Computed values

Task: estimate the DFT (PBEsol) result for rhombohedral Ge₂ZrTiO₆ [No. 160] (remark: doubtful).
Answer: electron effective mass m* 1.43 mₑ

Q: What does DFT (PBE) give for monoclinic Cd₂Sc₂InGaO₈ [No. 12] ((010) biaxial strain, ε∥ = -3%, ε⊥ = 0)?
A: The average distance from each atom to its closest neighbor is 2.068 angstrom, the shortest O–X distance (X in the first shell) is 2.012 angstrom and the first-shell O bond distance (max.) is 2.172 angstrom.